RhIrPt2 (R3m)
functional: r²SCAN
11 component of the elastic stiffness tensor in Voigt notation: 479 GPa
12 component of the elastic stiffness tensor in Voigt notation: 223 GPa
13 component of the elastic stiffness tensor in Voigt notation: 199 GPa
33 component of the elastic stiffness tensor in Voigt notation: 464 GPa
44 component of the elastic stiffness tensor in Voigt notation: 91.3 GPa
14 component of the elastic stiffness tensor in Voigt notation: 21.6 GPa

tetragonal CrNi6Zn (P4/mmm)
functional: r²SCAN
11 component of the elastic stiffness tensor in Voigt notation: 277 GPa
12 component of the elastic stiffness tensor in Voigt notation: 156 GPa
13 component of the elastic stiffness tensor in Voigt notation: 156 GPa
33 component of the elastic stiffness tensor in Voigt notation: 267 GPa
44 component of the elastic stiffness tensor in Voigt notation: 129 GPa
66 component of the elastic stiffness tensor in Voigt notation: 129 GPa

monoclinic Cu4Sr3Zn2 (C2/m)
functional: r²SCAN
44 component of the elastic stiffness tensor in Voigt notation: 19.6 GPa
55 component of the elastic stiffness tensor in Voigt notation: 17.9 GPa
66 component of the elastic stiffness tensor in Voigt notation: 18.7 GPa
15 component of the elastic stiffness tensor in Voigt notation: -6.3 GPa
25 component of the elastic stiffness tensor in Voigt notation: -5.4 GPa
35 component of the elastic stiffness tensor in Voigt notation: -6.6 GPa

orthorhombic CoF3Na (Pnma)
functional: r²SCAN+U
44 component of the elastic stiffness tensor in Voigt notation: 26.9 GPa
55 component of the elastic stiffness tensor in Voigt notation: 37.9 GPa
66 component of the elastic stiffness tensor in Voigt notation: 31.8 GPa

tetragonal Hf2Ir3Y (P4/mmm)
functional: r²SCAN
11 component of the elastic stiffness tensor in Voigt notation: 185 GPa
12 component of the elastic stiffness tensor in Voigt notation: 173 GPa
13 component of the elastic stiffness tensor in Voigt notation: 154 GPa
33 component of the elastic stiffness tensor in Voigt notation: 270 GPa
44 component of the elastic stiffness tensor in Voigt notation: 55.2 GPa
66 component of the elastic stiffness tensor in Voigt notation: 71.7 GPa

hexagonal CdK6O4 (P6_3mc)
functional: r²SCAN
11 component of the elastic stiffness tensor in Voigt notation: 62.0 GPa
12 component of the elastic stiffness tensor in Voigt notation: 30.9 GPa
13 component of the elastic stiffness tensor in Voigt notation: 24.9 GPa
33 component of the elastic stiffness tensor in Voigt notation: 64.3 GPa
44 component of the elastic stiffness tensor in Voigt notation: 17.6 GPa

Pt2CuZn6 (C2/m)
functional: r²SCAN
44 component of the elastic stiffness tensor in Voigt notation: 82.3 GPa
55 component of the elastic stiffness tensor in Voigt notation: 42.5 GPa
66 component of the elastic stiffness tensor in Voigt notation: 76.7 GPa
15 component of the elastic stiffness tensor in Voigt notation: 10.8 GPa
25 component of the elastic stiffness tensor in Voigt notation: 4.5 GPa
35 component of the elastic stiffness tensor in Voigt notation: -18.1 GPa

orthorhombic DyPt2Si (Pnma)
functional: r²SCAN
44 component of the elastic stiffness tensor in Voigt notation: 50.5 GPa
55 component of the elastic stiffness tensor in Voigt notation: 77.8 GPa
66 component of the elastic stiffness tensor in Voigt notation: 33.0 GPa

cubic InRh7 (Fm-3m)
functional: r²SCAN
11 component of the elastic stiffness tensor in Voigt notation: 365 GPa
12 component of the elastic stiffness tensor in Voigt notation: 190 GPa
44 component of the elastic stiffness tensor in Voigt notation: 162 GPa

orthorhombic B3CaGaO7 (Cmme)
functional: r²SCAN
44 component of the elastic stiffness tensor in Voigt notation: 106 GPa
55 component of the elastic stiffness tensor in Voigt notation: 90.3 GPa
66 component of the elastic stiffness tensor in Voigt notation: 96.0 GPa

tetragonal B2FeMnY (I-4m2)
functional: r²SCAN
11 component of the elastic stiffness tensor in Voigt notation: 235 GPa
12 component of the elastic stiffness tensor in Voigt notation: 125 GPa
13 component of the elastic stiffness tensor in Voigt notation: 68.1 GPa
33 component of the elastic stiffness tensor in Voigt notation: 174 GPa
44 component of the elastic stiffness tensor in Voigt notation: 110 GPa
66 component of the elastic stiffness tensor in Voigt notation: 150 GPa

orthorhombic CCrV (Fdd2)
functional: r²SCAN
44 component of the elastic stiffness tensor in Voigt notation: 108 GPa
55 component of the elastic stiffness tensor in Voigt notation: 122 GPa
66 component of the elastic stiffness tensor in Voigt notation: 158 GPa

tetragonal Ag2BaF4 (I4_1/a)
functional: r²SCAN
16 component of the elastic stiffness tensor in Voigt notation: 4.2 GPa

cubic Cu4PtZr (F-43m)
functional: r²SCAN
11 component of the elastic stiffness tensor in Voigt notation: 292 GPa
12 component of the elastic stiffness tensor in Voigt notation: 130 GPa
44 component of the elastic stiffness tensor in Voigt notation: 72.1 GPa

monoclinic europium aluminum borate (C2)
functional: r²SCAN
11 component of the elastic stiffness tensor in Voigt notation: 289 GPa
12 component of the elastic stiffness tensor in Voigt notation: 196 GPa
13 component of the elastic stiffness tensor in Voigt notation: 136 GPa
22 component of the elastic stiffness tensor in Voigt notation: 359 GPa
23 component of the elastic stiffness tensor in Voigt notation: 134 GPa
33 component of the elastic stiffness tensor in Voigt notation: 289 GPa

monoclinic MoNb8W2 (C2/m)
functional: r²SCAN
11 component of the elastic stiffness tensor in Voigt notation: 276 GPa
12 component of the elastic stiffness tensor in Voigt notation: 163 GPa
13 component of the elastic stiffness tensor in Voigt notation: 180 GPa
22 component of the elastic stiffness tensor in Voigt notation: 251 GPa
23 component of the elastic stiffness tensor in Voigt notation: 188 GPa
33 component of the elastic stiffness tensor in Voigt notation: 242 GPa

monoclinic Nb2Te6Ti (C2/m)
functional: r²SCAN+rVV10
46 component of the elastic stiffness tensor in Voigt notation: 12.7 GPa

orthorhombic Al3GeSr4 (Pmm2)
functional: r²SCAN
11 component of the elastic stiffness tensor in Voigt notation: 70.4 GPa
12 component of the elastic stiffness tensor in Voigt notation: 16.4 GPa
13 component of the elastic stiffness tensor in Voigt notation: 19.1 GPa
22 component of the elastic stiffness tensor in Voigt notation: 47.1 GPa
23 component of the elastic stiffness tensor in Voigt notation: 27.7 GPa
33 component of the elastic stiffness tensor in Voigt notation: 49.6 GPa

monoclinic O5Sc2V (C2)
functional: r²SCAN+U
11 component of the elastic stiffness tensor in Voigt notation: 306 GPa
12 component of the elastic stiffness tensor in Voigt notation: 117 GPa
13 component of the elastic stiffness tensor in Voigt notation: 126 GPa
22 component of the elastic stiffness tensor in Voigt notation: 337 GPa
23 component of the elastic stiffness tensor in Voigt notation: 112 GPa
33 component of the elastic stiffness tensor in Voigt notation: 300 GPa

monoclinic C8H8O6Zn (C2/c)
functional: r²SCAN+rVV10
44 component of the elastic stiffness tensor in Voigt notation: 9.8 GPa
55 component of the elastic stiffness tensor in Voigt notation: 13.6 GPa
66 component of the elastic stiffness tensor in Voigt notation: 7.5 GPa
15 component of the elastic stiffness tensor in Voigt notation: 0.4 GPa
25 component of the elastic stiffness tensor in Voigt notation: 4.8 GPa
35 component of the elastic stiffness tensor in Voigt notation: -10.7 GPa

MgP2O6 (C2/c)
functional: r²SCAN
44 component of the elastic stiffness tensor in Voigt notation: 58.6 GPa
55 component of the elastic stiffness tensor in Voigt notation: 54.1 GPa
66 component of the elastic stiffness tensor in Voigt notation: 59.2 GPa
15 component of the elastic stiffness tensor in Voigt notation: 7.4 GPa
25 component of the elastic stiffness tensor in Voigt notation: -7.3 GPa
35 component of the elastic stiffness tensor in Voigt notation: -28.5 GPa

orthorhombic HfZr (Pmma)
functional: r²SCAN
44 component of the elastic stiffness tensor in Voigt notation: 52.5 GPa
55 component of the elastic stiffness tensor in Voigt notation: 46.1 GPa
66 component of the elastic stiffness tensor in Voigt notation: 48.3 GPa

Co3Sb(PO4)4 (Pm)
functional: r²SCAN+U
44 component of the elastic stiffness tensor in Voigt notation: 49.2 GPa
55 component of the elastic stiffness tensor in Voigt notation: 43.2 GPa
66 component of the elastic stiffness tensor in Voigt notation: 35.9 GPa
15 component of the elastic stiffness tensor in Voigt notation: -1.7 GPa
25 component of the elastic stiffness tensor in Voigt notation: 2.8 GPa
35 component of the elastic stiffness tensor in Voigt notation: -15.7 GPa

orthorhombic C2H2ClN3 (Pca2_1)
functional: r²SCAN+rVV10
11 component of the elastic stiffness tensor in Voigt notation: 27.7 GPa
12 component of the elastic stiffness tensor in Voigt notation: 6.9 GPa
13 component of the elastic stiffness tensor in Voigt notation: 9.7 GPa
22 component of the elastic stiffness tensor in Voigt notation: 19.3 GPa
23 component of the elastic stiffness tensor in Voigt notation: 6.0 GPa
33 component of the elastic stiffness tensor in Voigt notation: 79.9 GPa

tetragonal SiZr3 (P4_2/n)
functional: r²SCAN
11 component of the elastic stiffness tensor in Voigt notation: 196 GPa
12 component of the elastic stiffness tensor in Voigt notation: 83.7 GPa
13 component of the elastic stiffness tensor in Voigt notation: 70.7 GPa
33 component of the elastic stiffness tensor in Voigt notation: 208 GPa
44 component of the elastic stiffness tensor in Voigt notation: 51.9 GPa
66 component of the elastic stiffness tensor in Voigt notation: 66.9 GPa

FeV4O12 (P1)
functional: r²SCAN+U
45 component of the elastic stiffness tensor in Voigt notation: 3.4 GPa
46 component of the elastic stiffness tensor in Voigt notation: -2.1 GPa
56 component of the elastic stiffness tensor in Voigt notation: 0.7 GPa

tetragonal Ge2NSc2Y2 (I4/mmm)
functional: r²SCAN
11 component of the elastic stiffness tensor in Voigt notation: 209 GPa
12 component of the elastic stiffness tensor in Voigt notation: 54.0 GPa
13 component of the elastic stiffness tensor in Voigt notation: 50.6 GPa
33 component of the elastic stiffness tensor in Voigt notation: 171 GPa
44 component of the elastic stiffness tensor in Voigt notation: 51.9 GPa
66 component of the elastic stiffness tensor in Voigt notation: 91.1 GPa

monoclinic Ca3Ga8Pt3 (C2/m)
functional: r²SCAN
46 component of the elastic stiffness tensor in Voigt notation: -9.8 GPa

Ba2Cu4GeSb3 (P-4m2)
functional: r²SCAN
11 component of the elastic stiffness tensor in Voigt notation: 101 GPa
12 component of the elastic stiffness tensor in Voigt notation: 48.1 GPa
13 component of the elastic stiffness tensor in Voigt notation: 46.9 GPa
33 component of the elastic stiffness tensor in Voigt notation: 95.0 GPa
44 component of the elastic stiffness tensor in Voigt notation: 35.4 GPa
66 component of the elastic stiffness tensor in Voigt notation: 36.0 GPa

monoclinic CaO6PdY2 (P2_1/c)
functional: r²SCAN
11 component of the elastic stiffness tensor in Voigt notation: 247 GPa
12 component of the elastic stiffness tensor in Voigt notation: 125 GPa
13 component of the elastic stiffness tensor in Voigt notation: 93.1 GPa
22 component of the elastic stiffness tensor in Voigt notation: 270 GPa
23 component of the elastic stiffness tensor in Voigt notation: 102 GPa
33 component of the elastic stiffness tensor in Voigt notation: 195 GPa

C13H12Br2N4OPb (P-1)
functional: r²SCAN+rVV10
44 component of the elastic stiffness tensor in Voigt notation: 22.8 GPa
55 component of the elastic stiffness tensor in Voigt notation: 9.6 GPa
66 component of the elastic stiffness tensor in Voigt notation: 7.6 GPa
14 component of the elastic stiffness tensor in Voigt notation: -5.2 GPa
15 component of the elastic stiffness tensor in Voigt notation: 4.4 GPa
16 component of the elastic stiffness tensor in Voigt notation: -5.4 GPa

Ba3P3I2 (Pnma)
functional: r²SCAN+rVV10
44 component of the elastic stiffness tensor in Voigt notation: 16.4 GPa
55 component of the elastic stiffness tensor in Voigt notation: 13.8 GPa
66 component of the elastic stiffness tensor in Voigt notation: 23.6 GPa